formula; symmetry; system; theory; IP [eV]
fluorite-type UN₂ (111); -; 9.0 Å film; rSCAN; 5.72
BaCa₂P₂ (101̄1); P3̄m1; 10.8 Å film; r2SCAN; 3.26
BeHgS₂ (112̄0); R3m; 3.7 Å film; r2SCAN; 6.52
Mg2SeTe; P4/mmm; (110) surface, 14.3 Å film; HSE06; 5.61
CdO (0001); P6₃/m; 5.6 Å film; vdW-DF2; 6.08
BeZn₂Te₃; -; thin film exposing the (100) face, about 8 Å thick ({110} on the underlying cubic axes), with S for the outermost Te; HISS; 6.17
HgPH3; P21/m; sheet, 1 layer; HSE06; 5.91
SrCuAs; -; thin film exposing the (112̄0) face, about 8 Å thick (on the ordered crystal's own axes); r2SCAN; 3.29
RbHS (112̄0); R3m; 10.3 Å film; MVS; 4.98
CdHfF6; -; (001) film, about 8 Å thick, with H for the outermost F; HSE06; 7.93
In₂HfO₅; -; thin film exposing the (001) face, about 11 Å thick (on the ordered crystal's own axes), with Ga for the outermost In; N12-SX; 7.81
Ba₂ZnBi₂ (100); Cmc2₁; 9.7 Å film; LDA; 3.69